amorphous indium gallium oxide with an atomic In:Ga ratio of 1:5, O atom (neighbours Ga at 1.85 Å (which has 4 O), Ga at 1.96 Å (5 O), In at 2.13 Å (5 O)), quenched structure 2, no defects, broadening of 1 eV, energy axis shifted so the ZnO peak matches experiment
functional: r2SCAN with a full core hole
remark: such values missed their lab check; a learned potential made the glass
O K-edge XANES onset energy at σ = 0.25 Mb: 532.11 eV
O K-edge XAS intensity-weighted average energy (IWAE, 528–548 eV): 538.86 eV
X-ray absorption peak energy E_p (O K edge, 1st of 3 peaks): 533.4 eV
energy of the 2nd of 3 peaks in the O K-edge XANES: 536.3 eV
energy of the 3rd of 3 peaks in the O K-edge XAS spectrum: 540.9 eV

α-quartz silica in P3221, No. 154, Cd substituting for Si, charge -1, spin 1/2, about C1 symmetry, nucleus: O with 2 Si at 1.60 to 1.62 Å, 2.55 Å from the atom with the most spin
functional: DFT-HSE06
¹⁷O A-tensor eigenvalue of smallest magnitude: 6.32 MHz
intermediate-magnitude principal value of the ¹⁷O hyperfine tensor: 6.33 MHz
¹⁷O HFC principal value A_ii (greatest in magnitude): -24.6 MHz
core correction A_1c to the ¹⁷O Fermi-contact hyperfine coupling: 8.32 MHz

Al/P co-substituted Pca2₁ HfO2 (Al on 3.12% of cation sites, P on 3.12% of cation sites), fully relaxed, one Hf30AlPO64 special quasirandom structure (SQS), single-domain, x_1 along the long axis and x_3 along P, with P referenced to fluorite
functional: DFT-r2SCAN
remark: not checked against measurements; a more distorted form of the stress-free polar phase is lower
e33: -1.49 C/m²
e31: -2.65 C/m²
e32: -1.79 C/m²
e15: -0.40 C/m²
e24: 0.69 C/m²

rutile TiO2, clean (110) surface, ordered monolayer of the phosphonic acid C18H39O3P (R-PO(OH)2 → RPO3H* + H*, R = octadecyl, H* on a surface anion)
functional: BEEF-vdW on rev-vdW-DF2 geometries
remark: not checked against measurements; sensitive to the slab's thickness; a small difference, which magnifies errors; at one density or more, not every molecule is bonded to the surface; at one density or more, protons moved, so the layer isn't quite the equation's product
reaction energy ΔE_r per molecule inserted into the monolayer (from 3.49 to 5.23 molecules/nm², negative if downhill): -1.1 eV

c-boron arsenide, Ni substituting for B, global-minimum configuration found for each charge state
functional: DFT-HSE06
remark: not checked against measurements
ΔE_f (q = -2, E_F = E_VBM) at a hydrostatic volume change ΔV/V_0 = -1.5%: 148 meV
ΔE_f (q = -2, E_F = E_VBM) at a hydrostatic volume change ΔV/V_0 = +1.5%: -146 meV
formation enthalpy change of the defect in charge state -2 with uniaxial loading along [110] to -1% strain, preferred orientation, Fermi energy at the valence-band edge: -96 meV
formation enthalpy change of the defect in charge state -2 with uniaxial loading along [110] to +1% strain, preferred orientation, Fermi energy at the valence-band edge: -192 meV

ordered Hf0.5Zr0.5O2 in Pc, No. 7, defect pair of Ta substituting for Hf and F substituting for O, polar orthorhombic phase, Hf and Zr in alternate (001) planes, charge -1, spin 1/2, on the O site with 2 Hf and 2 Zr at a mean 2.19 Å, about C1 symmetry, nucleus: Zr with 6 O at 1.99 to 2.29 Å and 1 F at 2.33 Å, 3.88 Å from the atom with the most spin
functional: PBEsol on HSE06 geometries
remark: not checked against measurements; this charge is never the stable one
⁹¹Zr quadrupole coupling constant C_Q: 25.8 MHz

rutile germanium dioxide in P42/mnm, No. 136, Cr substituting for Ge, charge 0, spin 1, about D2h symmetry, nucleus: O with 2 Ge at 1.87 to 1.91 Å and 1 Cr at 1.89 Å, 1.89 Å from the atom with the most spin, mean of 4 alike
functional: r2SCAN on HSE06 geometries
remark: in a test radical the isotropic part was over 25% off the all-electron value
isotropic hyperfine parameter a for ¹⁷O: 0.83 MHz
¹⁷O dipolar hyperfine coupling T (A∥ = a_iso + 2T): 1.06 MHz

Si/Ti co-substituted Pca2₁ ZrO2 (Si on 3.12% of cation sites, Ti on 3.12% of cation sites), stress-free, Zr30SiTiO64 SQS supercell, one configuration
functional: DFT (LDA)
remark: not checked against measurements; the polar phase is strongly distorted
bulk modulus (Voigt–Reuss–Hill average): 207 GPa
shear modulus (Voigt–Reuss–Hill average): 82 GPa

conversion of [Ru(OH)4(H2O)2] to [Ru(C2H3O2)(OH)3(H2O)2] in water with uptake of C2H4O2 and release of H2O, ligand, in any protonation state: acetate
functional: ωB97M-V/SMD//B3LYP-D4 with 12 explicit outer waters
remark: not checked against measurements, and ωB97M-V/SMD's mean absolute error on binding constants is 2.5 log units
log10(K_eq) at T = 25 °C: 2.5
standard-state reaction Gibbs free energy (25 °C): -14.0 kJ mol⁻¹

amorphous indium zinc oxide with an atomic In:Zn ratio of 1:3, Zn atom (bonded to 4 O; 3.86 Å from the defect) at interstitial H (charge +1; as a hydroxyl; nearest metals Zn at 2.4 Å, Zn at 2.5 Å, Zn at 2.7 Å, In at 2.8 Å and Zn at 3.0 Å)
functional: DFT-r2SCAN
remark: such values missed their lab check; a learned potential made the glass
QCC C_Q for Zn-67: -15.1 MHz
quadrupole asymmetry parameter η: 0.84

wurtzite aluminum nitride in P63mc, No. 186, W substituting for Al, charge +2, spin 1/2, about Cs symmetry, nucleus: Al with 4 N at 1.86 to 1.94 Å, 3.08 Å from the atom with the most spin
functional: PBEsol on HSE06 geometries
remark: the isotropic part lacks core polarization
a_iso(²⁷Al): 46.2 MHz
²⁷Al dipolar hyperfine coupling b (A_∥ = a_iso + 2b): 2.30 MHz

a-InGaZnO (In:Ga:Zn = 4:1:1), O atom (neighbours Ga at 1.86 Å (which has 5 O), Ga at 1.89 Å (5 O), In at 2.23 Å (6 O), In at 2.29 Å (6 O)), quenched structure 1, no defects, broadening of 1 eV, energy axis shifted so the ZnO peak matches experiment
functional: LAK with a full core hole on r2SCAN geometries
remark: such values missed their lab check; a learned potential made the glass
O K-edge XANES onset energy at σ = 0.25 Mb: 533.01 eV
O K-edge XAS intensity-weighted average energy (IWAE, 528–548 eV): 538.82 eV
X-ray absorption peak energy E_p (O K edge, 1st of 2 peaks): 535.0 eV
energy of the 2nd of 2 peaks in the O K-edge XANES: 538.9 eV

bare m-WO3(001) surface, ordered monolayer of the thiol C7H8S (R-SH → RS* + H*, R = benzyl, H* on a surface anion), packing density 3.69 molecules/nm², 2 per supercell
functional: BEEF-vdW on rev-vdW-DF2 geometries
remark: not checked against measurements; protons moved, so the layer isn't quite the equation's product
per-molecule reaction energy ΔE_r (from the uncoated surface and gaseous reactant, ΔE_r < 0 favorable): -0.93 eV

the gas-phase abstraction Ir(MeCp)(chd) + F → Ir(cyclo[CH2CHCHCHCHCH])(MeCp) + HF, chd: 1,3-cyclohexadiene
functional: r2SCAN-D4//ωB97X-D3(BJ)
remark: the same calculation in ωB97M-V missed its lab check on transition metals' reaction enthalpies
enthalpy of reaction at 298 K: -202.8 kJ mol⁻¹

the reaction Ru(CO)4* → Ru(CO)3* + CO* on Ru/Si-terminated CsCl-type RuSi(110) precovered with 14.4 Si per nm², 0.97 nm² cell
functional: r2SCAN+rVV10//rev-vdW-DF2
remark: the same calculation in rev-vdW-DF2 missed its lab check on clean surfaces' barriers; an adsorbed state may be short-lived
activation energy from the adsorbed reactant: 0.28 eV

freestanding monolayer h-BN, one impact of a neutral 25 eV Ne atom, vertical incidence, aimed 0.1 Å from the highest B, line passing 0.10 Å from an B and 1.38 Å from an N, both at z = 0 (the top), slab 0 K, depth below the host's top atom, negative above
functional: r2SCAN molecular dynamics
remark: one trajectory, not a mean
kinetic energy of the projectile at t = 0.8 fs: 25.00 eV
kinetic energy of the projectile at t = 5 fs: 24.82 eV
kinetic energy of the projectile at t = 9.3 fs: 23.21 eV
kinetic energy of the projectile at t = 14.5 fs: 11.98 eV
kinetic energy of the projectile at t = 16.4 fs: 4.63 eV
kinetic energy of the projectile at t = 34.2 fs: 1.56 eV

initially bare GaAs(110), after adsorbing 17.7 O per nm², reaction 1/2 O2(g) → O(surface), 1.35 nm² cell
functional: RPBE//r2SCAN+rVV10
remark: r2SCAN+rVV10 missed its lab check on metals; a rebuilt layer, which a real surface needn't reach
mean energy change of the reaction on going from zero to this coverage: -1.98 eV
average reaction energy from 13.3 per nm² to this coverage: -1.69 eV

O_i defect in amorphous In-Ga-Zn oxide, cation ratio In:Ga:Zn = 2:1:2, at a site where it rests at charge 0 as a peroxide ion, with O bonded to Ga at 1.97 Å, In at 2.24 Å, and O bonded to Zn at 1.98 Å, Zn at 2.00 Å, Zn at 2.43 Å
functional: HSE06 (relaxed in HSE06)
remark: a learned potential made the glass; not checked against measurements, and a related check on crystals missed; one site in one model; a lower form exists; includes a lasting rearrangement of the glass
(1−/2−) level's depth below the conduction band minimum: 1.29 eV
(0/2−) level relative to the valence band maximum: 1.41 eV
(1−/2−) level relative to the valence band maximum: 0.97 eV

substitutional Zn on an Hf site near the amorphous HfO2/amorphous InGaZn4O7 interface, a-HfO2, 1.0 Å from interface 2, 7-fold O-coordinated site, E_F = VBM of a-InGaZn4O7, μ referenced to hcp Zn and hcp Hf
functional: DFT-HSE06
remark: one site in one model; includes a wider rearrangement of the stack; not converged with the cell's size; a hybrid's energy for a metal is a doubtful reference; not checked against measurements
defect formation energy E_f for q = +2: 6.23 eV

amorphous indium zinc oxide with an atomic In:Zn ratio of 2:1, O atom (bonded to 2 In and 1 Zn; to 3 In and 1 Zn without the defect; 3.68 Å from the defect) at interstitial H (charge -1; as a hydroxyl; nearest metals Zn at 2.5 Å, In at 2.6 Å, In at 2.6 Å, Zn at 2.7 Å and In at 2.9 Å)
functional: DFT-r2SCAN
remark: such values missed their lab check; a learned potential made the glass; it may ionize in a larger cell; metals trap two of the electrons, and in HSE06 such forms are almost never as stable as charge +1; includes a lasting rearrangement of the glass
C_Q(¹⁷O): 4.09 MHz
quadrupole asymmetry parameter η: 0.23

layer of adsorbed CH3 on Al-terminated D0₂₃-ZrAl3(110), A = 1.47 nm²
functional: rev-vdW-DF2
remark: not checked against measurements; the surface itself rearranges; at best metastable in rev-vdW-DF2; may be far too high, as forms that rebuild the surface were set aside
coverage-averaged adsorption energy at 12.2/nm², per adsorbate, negative when stable: -1.56 eV

(111) twin grain boundary in MnP-type NiSi decorated with interstitial B atoms, number of solute atoms per unit GB area = 2.63 nm⁻²
functional: r2SCAN + Landauer transport
remark: this method missed its lab check on pure metals' clean boundaries; may not be converged
solute-induced increase in specific grain boundary resistance: 0.070 fΩ m²
AR: 1.62 fΩ m²
mean reflection coefficient for electrons: 49.8 %
ballistic Landauer conductance per unit area: 0.3072 ×10¹⁵ S/m²

amorphous gallium zinc oxide with an atomic Ga:Zn ratio of 2:1, O atom (bonded to 3 Ga; 3.95 Å from the defect) at interstitial H (charge +1; as a hydroxyl; nearest metals Ga at 2.2 Å, Ga at 2.4 Å, Ga at 2.6 Å, Ga at 3.1 Å and Zn at 3.3 Å)
functional: LAK on r2SCAN geometries
remark: such values missed their lab check; a learned potential made the glass
C_Q(¹⁷O): 4.98 MHz

Si2N2O in Cmc21, B on Si's site next to P on Si's site, charge +1, spin 1/2, about C1 symmetry, nucleus: Si with 1 O at 1.60 Å and 3 N at 1.70 to 1.81 Å, 1.81 Å from the atom with the most spin
functional: r2SCAN on HSE06 geometries
remark: not fully relaxed; the isotropic part lacks core polarization
isotropic HFCC of ²⁹Si: 26.8 MHz
anisotropic HF interaction constant b for ²⁹Si (defined by A∥ = a + 2b): 0.34 MHz

amorphous Nb2O5, reaction Nb-O + CH3OH → Nb-OCH3 + H-O of one molecule with one Nb-O bond, at one 2.05 Å bond picked as typical, with the attacked Nb bonded to 7 O, and the leaving O to 2 Nb at an angle of 110° to the bond
functional: transition-state theory on r2SCAN+rVV10
remark: not checked against measurements; a learned potential made the glass; other bonds change too; may be several orders of magnitude too high; the search is unsure in glasses with a metal; includes the molecule's move from another atom, where it may react more easily; the attacked bond doesn't fully break; no tunnelling or back reaction
log₁₀ k (k in s⁻¹, from the reactant complex, 25 °C): -8.7

polar o-phase (Pca21) ZrO2 (100) film with 6 layers of metal ions and vacuum on both sides, polar axis c, 1×2 cell, bare, doped with 1 N for O and 1 F for O per 51 Å² cell, dopants in the outermost cation layer
functional: one-shot HSE06 on r2SCAN+rVV10 orbitals and geometries
remark: the same calculation in r2SCAN+rVV10 missed its lab check; the doped film is only metastable with the dopants in the middle
segregation energy relative to dopants at the film center (negative when segregation is favored): -0.875 eV per N

amorphous Ga-Zn oxide (Ga:Zn = 1:1), Ga atom (bonded to 4 O; 4.00 Å from the defect) at an O vacancy with one H 2.4 Å away (charge -1; as H on metal; the missing O was bonded to 1 Ga and 2 Zn; the metals nearest to the vacant site are Ga at 1.4 Å, Zn at 1.6 Å, Zn at 1.7 Å, Ga at 3.3 Å and Ga at 3.4 Å)
functional: DFT-r2SCAN
remark: not checked against measurements; a learned potential made the glass; metals trap two of the electrons; without the cell's charged background, about 0.2 eV higher per unit of positive charge; with the core hole its sign may differ
Ga 1s BE shift (initial state only) vs. mean Ga BE of the defect-free film: -0.03 eV
initial-state contribution to the Ga 1s binding energy shift, referenced to the same atom with no defect present: -0.05 eV

a-InGaZnO (In:Ga:Zn = 2:1:3), O atom (bonded to 2 In, 1 Ga and 1 Zn; 2.35 Å from the defect) at interstitial H (charge -1; as a hydroxyl; nearest metals In at 2.5 Å, In at 2.5 Å, Zn at 2.9 Å, In at 2.9 Å and Zn at 3.0 Å)
functional: LAK on r2SCAN geometries
remark: such values missed their lab check; a learned potential made the glass; metals trap two of the electrons, and in HSE06 such forms are almost never as stable as charge +1; includes a lasting rearrangement of the glass; the sign means little, as η is near 1
C_Q(¹⁷O): 2.43 MHz

InP(110) (clean surface), etch step *PH + HF(g) → F (on 1 In) + *PH-H (HF splitting its H-F bond; once the site has reacted with 1 HF), in-plane cell area of 1.47 nm²
functional: HSE06-D3(BJ)//r2SCAN+rVV10
remark: its k-points omit Γ, so the gap may be too wide; the saddle covers only a later part of the step
calculated transition-state bandgap of the thin slab with surface states: 2.29 eV

dimerized Si(100)-(2×1) with one terminal Si-F bond per dimer atom, etch step Cl2(g) → Cl (on a further Si and a further Si) + Cl (on the site's own Si), with the surface's Si-Si parted (the first reaction of Cl2 near the Si-Si back bond of (*Si)2SiF2; once the site has reacted with 1 F2), in-plane cell area of 1.18 nm²
functional: rev-vdW-DF2//r2SCAN+rVV10
remark: not checked against measurements
adsorption energy E_ads before reaction (negative = exothermic): -0.19 eV
reaction energy from separated reactants to product: -1.23 eV

hexagonal La2O3 in P-3m1, Ge on La's site, net spin 1 μB at charge 0 and 0 μB at charge -1, in a metastable form at charge -1
functional: DFT-HSE06
remark: one charge is never the lowest (negative U)
(0/1−) level relative to the valence band maximum: 2.84 eV
(0/1−) level's depth below the conduction band minimum: 2.40 eV

silicon carbodiimide nitride (Si2CN4) in Aea2, No. 41, Au substituting for Si
functional: G0W0 from r2SCAN + r2SCAN relaxation energies
remark: spin-orbit coupling matters here, and is left out; less sure for a partly filled d or f shell; an unsure finite-size correction; the host's gap may be too narrow; not converged with the cell's size; not checked against measurements
(2−/3−) level relative to the valence band maximum: 4.39 eV